bare cubic TaN(100), distorted, inhibitor layer of 3-hexyne (bound by hexyne → C6H9* + ½ H2), 1.54 nm² cell / RPBE//r2SCAN+rVV10 (remark: r2SCAN+rVV10 missed its lab check on layers' densities and losses; its electronic state is in doubt) / differential adsorption reaction energy per molecule, 0 → 0.6 molecules/nm² (negative = exothermic): -0.83 eV